Calculated properties

indium(III) antimonide(110), thickness t = 7.0 Å / LDA / E_vac − E_CBM: 4.56 eV [lab value: electron affinity 4.59 eV (single crystal, (110) face, photoelectric threshold minus gap)]
Li₂N₂S₃O₃ [C2, monoclinic] / MACE-MPA-0 (machine-learned potential) / formation energy per atom: -0.47 eV per atom
YCoGa₅ [P4/mmm, tetragonal], Fe incorporated on the Co sublattice (Fe_Co), sublattice concentration 1/4 / r²SCAN+rVV10 / substitution energy: 0.71 eV
InAlN2 [Pmn21] / PBEsol / V/N: 12.7 Å³ per atom